## GeHoPd$_2$ in #62
r2SCAN results
formation energy: -0.95 eV per atom

## CsGaS2-mC64 in C2/c
r2SCAN results
volume: 28.6 Å³ per atom

## Ba3Cu3Sc4O12 in I4/mcm
r²SCAN+U results
remark: the magnetic order is undecided
magnetic moment: 0.14 μB per atom

## Pb16Zr4Ti12O47Se in I4mm
r²SCANh results
volume: 14.0 Å³ per atom

## Ti$_2$Nb$_4$Cd$_4$Al$_2$C$_3$ in R$\bar{3}$m, rhombohedral
r²SCAN+rVV10 results
bulk modulus: 132 GPa

## Ga$_3$VO$_7$ in R3m, rhombohedral
r2SCAN results
bulk modulus: 153 GPa

## BaTi2As2O in P4/mmm
r2SCAN results
magnetic moment: 0.00 μB per atom

## Na$_3$CaY$_3$O$_7$ in R3, rhombohedral
HSE06 results
calculated band gap: 5.91 eV

## RbCaAu$_2$As$_2$ in P6$_3$/mmc, hexagonal
r2SCAN results
volume: 26.2 Å³ per atom

## CsBa$_2$BiI$_2$ in P$\bar{3}$m1, trigonal
r²SCAN+rVV10 results
formation energy: -1.64 eV per atom

## Sr$_2$MnGeO$_6$ in Fm$\bar{3}$m, cubic
r²SCAN+rVV10 results
formation energy: -2.60 eV per atom

## NaLaTa$_2$O$_7$ in Imma, orthorhombic
PBEsol results
formation energy: -2.99 eV per atom

## Si$_3$N$_4$ in P6/m, hexagonal
r2SCAN results
bulk modulus: 160 GPa
measured: Si3N4 (β, P63/m): bulk modulus 220 GPa (ceramic, isotropic polycrystal)

## Sc6As5S in C2/m
r2SCAN results
bulk modulus: 94 GPa

## CaYScTiO$_6$ in Pc, monoclinic
r2SCAN results
density: 4.51 g/cm³
energy above competing phases: 6 meV/atom
cohesive energy: 6.85 eV/atom

## Li$_3$Ta$_6$W$_2$Ir$_8$Al$_5$Sn$_3$(10$\bar{1}$1) slab in R3m, rhombohedral
r2SCAN results
remark: may be polar
surface energy: 2.03 J/m²

## Zr$_6$As$_5$N$_2$H$_2$(0001) slab in R$\bar{3}$m, rhombohedral
r²SCAN+D4 results
work function: 2.04 eV

## K$_2$W$_7$N$_{12}$ in P$\bar{3}$1m, trigonal
r2SCAN results
volume: 12.3 Å³ per atom

## Be$_4$PoTe$_3$ in I$\bar{4}$2m, tetragonal
HSE06 results
calculated least direct gap: 2.51 eV
calculated band gap with spin-orbit coupling: 1.84 eV

## CrUO$_4$ in Pbcn, orthorhombic
r²SCAN+U results
largest atomic moment: 2.39 μB
magnetisation: 0.63 T
lead of parallel spins over the best other order: 4 meV per magnetic atom

## Li$_9$Ir$_8$Al$_{19}$ in P$\bar{3}$1m, trigonal
r2SCAN results
volume: 13.7 Å³ per atom

## Y$_3$GeN$_2$ in P6$_3$/mmc, hexagonal
r2SCAN results
elongation of the equilibrium shape: 1.58
flatness of the equilibrium shape: 1
share of the equilibrium shape on its main form of face: 53 %
mean surface energy of the equilibrium shape: 1.32 J/m²
formation energy of a 5 nm particle: -1.335 eV per atom
sphericity of the equilibrium shape: 0.91

## BiHgO$_2$Cl in C2/m, monoclinic
r²SCAN+D4 results
magnetic moment: 0.00 μB per atom

## Sr$_3$SnS in Pnma, orthorhombic
an optimally tuned hybrid with spin-orbit coupling results
calculated band gap: 1.17 eV

## Sm$_9$Fe$_8$Ge$_{12}$O$_{48}$ in C2, monoclinic
r2SCAN results
formation energy: -2.37 eV per atom

## Ir3Se6Br2 in R-3
r2SCAN results
shear modulus: 53 GPa
Young's modulus: 133 GPa

## MoIn$_{16}$Al$_{15}$Sb$_{31}$Te in Cm, monoclinic
r²SCAN+rVV10 results
largest atomic moment: 2.55 μB
magnetisation: 0.00 T
lead of parallel spins over the best other order: -3 meV per magnetic atom

## ordered AlSb$_{0.5}$P$_{0.5}$ in I$\bar{4}$2d, tetragonal
DD-RSH-CAM with spin-orbit coupling results
calculated band gap: 1.81 eV

## Ca$_3$GeSe$_3$S in P2$_1$, monoclinic
r²SCAN+rVV10 results
density: 3.84 g/cm³
cohesive energy: 4.56 eV/atom

## La$_3$AcTi$_4$O$_{14}$ in R$\bar{3}$m, rhombohedral
r²SCAN+U results
bulk modulus: 186 GPa

## CoTe2 in P-3m1, (0001) surface, slab: large
r2SCAN results
adsorption energy of O by r2SCAN: 1.94 eV
adsorption energy of OOH by r2SCAN: 4.23 eV
adsorption energy of O less that of OOH by r2SCAN: -2.29 eV

## InGa$_2$Sb$_3$ in Cc, monoclinic
r²SCAN+rVV10 results
magnetic moment: 0.00 μB per atom